Ge₄SeS₃ (P-1), point defect Cl(S), an ordered alloy, on the 2i site with 3 Ge neighbours at a mean 2.44 Å
functional: r2SCAN+rVV10
Bader charge on Cl for defect charge state q = +1: -0.61 e
Bader charge on Cl for defect charge state q = -1: -0.65 e

Zn4SeS3 (P-43m), interstitial Cl, an ordered alloy
functional: DFT (r2SCAN)
remark: the guest may have taken a host atom's site
Bader charge on Cl for defect charge state q = +1: -0.64 e